First-principles data

Within DFT (r2SCAN), a (10-11) grain boundary in Ru with S in hole 1 is found to have an excess volume of 1.07 Å and a specific resistance of 0.702 fΩ m².

Within DFT (r2SCAN), the Mo Σ3(112) GB with two O interstitials (sites 1 and 3) is found to have an excess volume of 1.14 Å and a specific resistance of 2.954 fΩ m².

Within DFT (r2SCAN), a (10-11) grain boundary in Ru with N in hole 1, in a 2-fold cell is found to have an excess volume of 0.268 Å and a specific resistance of 0.577 fΩ m².

a (11-23) grain boundary in Ru, second form, with O in hole 1 was studied in DFT (r2SCAN), where its excess volume equals 0.499 Å and its specific resistance equals 0.808 fΩ m².

Within DFT (r2SCAN), Ir Σ3(112) GB + P (interstitial, site 2) is found to have an excess volume of 0.786 Å and a specific resistance of 0.681 fΩ m².

Within DFT (r2SCAN), a Σ27(115) grain boundary in Cu with its roomy atom taken out and S for its tight atom, in a 2-fold cell is found to have an excess volume of 0.937 Å and a specific resistance of 0.497 fΩ m².

a Σ5(310) grain boundary in Mo with C in hole 1 and C in hole 3 and S for its roomy atom, in a 3-fold cell was studied in DFT (r2SCAN), where its excess volume equals 0.725 Å and its specific resistance equals 1.098 fΩ m².

Within DFT (r2SCAN), the C-doped Cu Σ11(113) GB (interstitial site 2) is found to have an excess volume of 0.701 Å and a specific resistance of 0.824 fΩ m².

Within DFT (r2SCAN), a Σ17(530) grain boundary in Cu with O at interstitial site 3 is found to have an excess volume of 0.439 Å and a specific resistance of 0.465 fΩ m².

Within DFT (r2SCAN), the Ru (10-12) GB with S_i (site 1) + O_Ru (loose site) is found to have an excess volume of 1.56 Å and a specific resistance of 1.239 fΩ m².